When ordered Zr0.5Hf0.5N [P-6m2, no. 187] is calculated with PBE, the bulk modulus is 253 GPa. We ran PET-OMAD-S (machine-learned potential) on B2 BePd [Pm-3m] (remark: without LO-TO splitting) and found that its top optical phonon is 381 cm-1.